First-principles data

With r²SCAN+rVV10, we obtain for a random alloy of MoSe0.5S1.5 (space group P63/mmc) a mean nearest neighbour distances (Mo–Se) of 2.52 Å and a mean nearest neighbour distances (Mo–S) of 2.40 Å. Calculations on a random alloy of GaTe0.5S0.5 (space group P63/mmc) with r²SCAN+rVV10 yield a mean nearest neighbour distances (Ga–Te) of 2.64 Å and a mean nearest neighbour distances (Ga–S) of 2.36 Å. With r2SCAN, we obtain for a random alloy of Co0.5Ir1.5Al9 (space group P21/c) a mean nearest neighbour distances (Co–Al) of 2.46 Å and a mean nearest neighbour distances (Ir–Al) of 2.54 Å. With r²SCAN+U, we obtain for a random alloy of Sr2V0.875Sn0.125O4 (space group I4/mmm) a mean nearest neighbour distances (V–O) of 1.94 Å and a mean nearest neighbour distances (Sn–O) of 2.03 Å.